Computed values

tetragonal USbS(100) (P4/nmm), film thickness 8.0 Å
functional: PBEsol
average nearest-neighbor distance: 2.753 Å
film thickness t from the outermost nuclear positions: 6.625 Å
shortest interatomic distance: 2.585 Å

tetragonal Sc₂CoAl₈ (P4/mmm), niobium atom occupying a scandium lattice site (NbSc), sublattice concentration 1/8
functional: N12
energy of substitution: 0.58 eV